Task: estimate the PBEsol on r2SCAN geometries result for Ag diffusing by the vacancy mechanism in HfC [Fm-3m, No. 225] (on C's site, paired with a vacancy of C) (remark: the same calculation in r2SCAN missed its lab check).
Answer: activation energy of diffusion at a fixed vacancy concentration 3.52 eV

Task: estimate the r2SCAN result for Ni diffusing by the vacancy mechanism in IrAl [Pm-3m, No. 221] (on Al's site, paired with a vacancy of Al) (remark: this method missed its lab check; the ideal crystal is unstable in this method; may not be converged with the cell's size).
Answer: activation energy of diffusion at a fixed vacancy concentration 2.90 eV

Q: What does RPBE on r2SCAN geometries give for Pt diffusing by the vacancy mechanism in ZrB$_2$ [P6/mmm, No. 191] (on Zr's site, paired with a vacancy of Zr) (remark: the same calculation in r2SCAN missed its lab check; may not be converged with the cell's size; an upper bound)?
A: The activation energy of diffusion at a fixed vacancy concentration is 3.92 eV.

Q: What does RPBE on r2SCAN geometries give for Y diffusing by the vacancy mechanism in Ti$_2$AlN [P6$_3$/mmc, No. 194] (on Al's site, paired with a vacancy of Al) (remark: the same calculation in r2SCAN missed its lab check; an upper bound)?
A: The activation energy of diffusion at a fixed vacancy concentration is 0.36 eV.

Task: estimate the r2SCAN result for Au diffusing by the vacancy mechanism in RuTi [Pm-3m, No. 221] (on Ru's site, paired with a vacancy of Ru) (remark: this method missed its lab check; an upper bound).
Answer: activation energy of diffusion at a fixed vacancy concentration 3.82 eV

Q: What does optB86b-vdW on r2SCAN geometries give for diffusion of Ti-site La via Ti vacancies in Ti$_2$CN [I4$_1$/amd, No. 141] (an ordered alloy) (remark: the same calculation in r2SCAN missed its lab check)?
A: The activation energy of diffusion at a fixed vacancy concentration is 3.79 eV.

Q: What does PBEsol on r2SCAN geometries give for Os diffusing by the vacancy mechanism in RuSi [Pm-3m, No. 221] (on Ru's site, paired with a vacancy of Ru) (remark: the same calculation in r2SCAN missed its lab check; sensitive to the numerical settings)?
A: The activation energy of diffusion at a fixed vacancy concentration is 4.54 eV.

Q: What does RPBE on r2SCAN geometries give for Li diffusing by the vacancy mechanism in ZrC [Fm-3m, No. 225] (on Zr's site, paired with a vacancy of Zr) (remark: the same calculation in r2SCAN missed its lab check)?
A: The activation energy of diffusion at a fixed vacancy concentration is 1.74 eV.

Task: estimate the optB86b-vdW on r2SCAN geometries result for Nb diffusing by the vacancy mechanism in RhAl [Pm-3m, No. 221] (on Rh's site, paired with a vacancy of Rh) (remark: the same calculation in r2SCAN missed its lab check; an upper bound).
Answer: activation energy of diffusion at a fixed vacancy concentration 3.29 eV

Task: estimate the r2SCAN result for Li diffusing by the vacancy mechanism in ZrSi$_2$ [Cmcm, No. 63] (on Si's site, paired with a vacancy of Si, axes c < a < b) (remark: this method missed its lab check).
Answer: activation energy of diffusion at a fixed vacancy concentration 1.44 eV

Q: What does RPBE on r2SCAN geometries give for Mn diffusing by the vacancy mechanism in Ru$_2$Al$_3$ [I4/mmm, No. 139] (on Al's site, paired with a vacancy of Al) (remark: the same calculation in r2SCAN missed its lab check; an upper bound)?
A: The activation energy of diffusion at a fixed vacancy concentration is 0.78 eV.

Task: estimate the RPBE on r2SCAN geometries result for Cd diffusing by the vacancy mechanism in TaN [P-6m2, No. 187] (on N's site, paired with a vacancy of N) (remark: the same calculation in r2SCAN missed its lab check; may not be converged with the cell's size; a structure wasn't relaxed in its final electronic state).
Answer: activation energy of diffusion at a fixed vacancy concentration 2.56 eV